Calculated properties

Compound; Space group; Method; Cell volume per atom [Å³/atom]
triclinic SrMo₂O₇; P1̄; r2SCAN meta-GGA; 14.1
tetragonal Hf₇Pd₈Sn₄Sb₄; I4̄m2; r2SCAN+rVV10; 21.6
monoclinic MgNi₂₆Pd₂In₈Ga₃N₈; Pm; r2SCAN meta-GGA; 11.8
CoIr2; Immm; r2SCAN meta-GGA; 13.2